clean Si$_{0.5}$Ge$_{0.5}$(100)-p(2×2) with buckled dimers, surface Si atom (bonded to Si and 2 Ge, and to N of the adsorbate; 0.6 Å below the adsorbate-free surface's top heavy atom) beside intact adsorbed aniline, coverage 0.82 per nm² by r²SCAN on r²SCAN+rVV10 geometries (remark: one random arrangement of the alloy) → Bader charge of Si (ground state) 0.40 e, Bader charge of Si (with the core hole, counting its charge) -0.28 e
clean C54-TiSi$_{2}$(001), surface Si atom (bonded to 3 Si and 4 Ti, and to O of the adsorbate; level with the adsorbate-free surface's top heavy atom) beside intact adsorbed SO2, coverage 0.64 per nm² by r²SCAN on r²SCAN+rVV10 geometries (remark: the thin slab distorts; the surface is metastable, as it has a lower form; at best metastable, as a reacted form is lower) → Bader charge of Si (ground state) 0.07 e, Bader charge of Si (with the core hole, counting its charge) -0.49 e
clean NiSi(010) (Pnma setting, b the shortest axis), Si atom (bonded to 2 C and 2 Cl) of intact adsorbed SiMe2Cl2, coverage 0.89 per nm² by r²SCAN on r²SCAN+rVV10 geometries (remark: the thin slab distorts; the surface is metastable, as it has a lower form; at best metastable, as a reacted form is lower) → Bader charge of Si (ground state) 2.81 e, Bader charge of Si (with the core hole, counting its charge) 1.85 e, adsorbate's gain of Bader electrons with the core hole (which overstates the charge transfer) 0.55
4H-SiC (P63mc), Ti on Si's site next to interstitial N, 4H polytype, charge -1, on the Si site with 4 C at 1.88 to 1.89 Å and the C site with 4 Si at 1.88 to 1.90 Å by DFT-r2SCAN → Bader charge of Si (mean over 2 atoms 2.9 Å from the defect's centre) 2.73 e, Bader charge of C (mean over 2 atoms 3.6 Å from the defect's centre) -2.75 e, Bader charge of Si (mean over 2 atoms 3.7 Å from the defect's centre) 2.74 e
bare Si(100), with buckled dimers (p(2×2)), surface Si atom (bonded to 3 Si, and to N of the adsorbate; 0.3 Å below the adsorbate-free surface's top heavy atom) beside intact adsorbed SiH2(NHtBu)2, coverage 0.42 per nm² by r²SCAN on r²SCAN+rVV10 geometries (remark: at best metastable, as a reacted form is lower) → Bader charge of Si (ground state) 0.37 e, Bader charge of Si (with the core hole, counting its charge) -0.50 e
clean β-Si$_{3}$N$_{4}$(0001) surface, surface Si atom (bonded to 3 N, and to C of the adsorbate; 0.2 Å below the adsorbate-free surface's top heavy atom) beside reacted Ta(NMe2)5 (split into C8H23N4Ta (on N and Si), H (on N) and C2H6N (on Si)), coverage 0.67 per nm² by r²SCAN on r²SCAN+rVV10 geometries (remark: the surface is metastable, as it has a lower form; other products may be lower) → Bader charge of Si (ground state) 2.99 e, Bader charge of Si (with the core hole, counting its charge) 2.68 e
bare Cu(111), Si atom (in SiH2; bonded to 2 H, and to 3 Cu of the surface) of the adsorbed product of the step SiH3* → SiH2* + H* (earlier: SiH4 dissociates at its bond to H), coverage 1.14 per nm² by r²SCAN on r²SCAN+rVV10 geometries (remark: the product may have lower forms) → Bader charge of Si (ground state) 1.32 e, Bader charge of Si (with the core hole, counting its charge) 0.30 e, adsorbate's gain of Bader electrons with the core hole (which overstates the charge transfer) 1.36
amorphous SiO$_{2}$ with a surface fluorine density of 4.1 nm⁻², surface Si atom (bonded to 4 O, and to N of the adsorbate; 1.2 Å below the adsorbate-free surface's top heavy atom) beside intact adsorbed HfCp(NMe2)3, coverage 0.69 per nm² by r²SCAN on r²SCAN+rVV10 geometries (remark: one small patch, and a learned potential made the glass; the surface is metastable, as it has a lower form) → Bader charge of Si (ground state) 3.21 e, Bader charge of Si (with the core hole, counting its charge) 3.28 e
zinc-blende AlAs, Si substituting for Al neighboring Te substituting for As, charge 0, atom: Si with 3 As at 2.41 Å and 3 Al at 2.93 to 2.94 Å, part of the defect by DFT-r2SCAN → Bader charge of Si (ground state) 0.55 e
sandwich of non-crystalline SiO$_{2}$ between TaN(001) slabs (oxygen content raised by 4.0 atoms per nm²), Si atom (bonded to 3 O at 1.63 to 1.65 Å and 1 N at 1.69 Å; bonded to the added N; 2.9 Å into the amorphous SiO2 from the electrode's outer plane) at interstitial N (2.0 Å into the amorphous SiO2 from the electrode's outer plane) in a stack by DFT-r2SCAN (remark: one small model of the interface; atoms move off their sites) → Bader charge of Si (ground state) 3.31 e, gain of electrons on the atom with a core hole (in the bands within about 1 eV of the Fermi level) 0.00
clean (111) surface of iridium, Si atom (bonded to 2 Cl, and to 3 Ir of the surface) of intact adsorbed SiCl2, coverage 0.98 per nm² by r²SCAN on r²SCAN+rVV10 geometries (remark: at best metastable, as a reacted form is lower) → Bader charge of Si (ground state) 2.16 e, Bader charge of Si (with the core hole, counting its charge) 1.02 e, adsorbate's gain of Bader electrons with the core hole (which overstates the charge transfer) 1.72
amorphous HfO2 with 6.7 OH per nm², Si atom (bonded to 3 H and Cl, and to O of the surface) of intact adsorbed SiH3Cl, coverage 0.84 per nm² by r²SCAN on r²SCAN+rVV10 geometries (remark: one small patch, and a learned potential made the glass; at best metastable, as a reacted form is lower) → Bader charge of Si (ground state) 2.77 e, Bader charge of Si (with the core hole, counting its charge) 1.99 e, adsorbate's gain of Bader electrons with the core hole (which overstates the charge transfer) 0.35
hydroxylated anatase TiO$_{2}$(001) at a terminal OH coverage of 4.7 nm⁻², Si atom (bonded to C and 3 Cl, and to O of the surface) of intact adsorbed Si(nPr)Cl3, coverage 0.78 per nm² by r²SCAN on r²SCAN+rVV10 geometries (remark: the real surface's full reconstruction is left out) → Bader charge of Si (ground state) 2.87 e, Bader charge of Si (with the core hole, counting its charge) 2.20 e, adsorbate's gain of Bader electrons with the core hole (which overstates the charge transfer) 0.31
HfC (#225), Si diffusion via vacancies, on Hf's site, paired with a vacancy of Hf by DFT-r2SCAN → Bader charge of Si (in the lowest state) 2.77 e, magnetic moment of Si (in the lowest state) 0 μB, relaxation volume (in the lowest state) 3.4 Å³, shortest Si-C distance (in the lowest state) 1.81 Å
clean (110) surface of molybdenum, Si atom (bonded to 3 H and N, and to 2 Mo of the surface) of intact adsorbed SiH3(NEt2), coverage 0.89 per nm² by r²SCAN on r²SCAN+rVV10 geometries (remark: at best metastable, as a reacted form is lower) → Bader charge of Si (ground state) 1.83 e, Bader charge of Si (with the core hole, counting its charge) 0.92 e, adsorbate's gain of Bader electrons with the core hole (which overstates the charge transfer) 0.96